r²SCAN gives KAsClF₃ (space group P1̄) an electron band mass of 6.40 mₑ.
r²SCAN predicts that ScNiAl₅ (space group P4/mmm) has a D(E_F) of 0.29 per eV per atom.